r²SCAN gives the Ge_Al defect (site 2 of 8) in Zr-Nb-Al compound Zr3NbAl12 [P4mm] (1/24 substitution) a lattice constant a of 3.973 Å, a lattice constant c of 17.09 Å, a mean distance from the doped site to its 12 nearest neighbours of 2.855 Å and a change in volume per atom of 0.108 %. r²SCAN+SOC gives Au substituting for Ag (next to 3 In and 6 Sr) in SrAgIn [P31m] (1 in 9) a density of states within about 0.4 eV of the Fermi level of 0.550 states/eV per atom. HSE predicts that Mg substituting for Ta in rock-salt TaC [Fm-3m] (1 in 16) (remark: doubtful) has a density of states within about 0.4 eV of the Fermi level of 0.284 states/eV per atom. GGA-PBEsol gives the Sb_Mn defect in CsMnAs (cesium manganese arsenide) [P4/nmm] (1/8 substitution) (remark: doubtful: the cell's symmetry or starting geometry may have kept it from a lower structure) a substitution energy of 1.28 eV.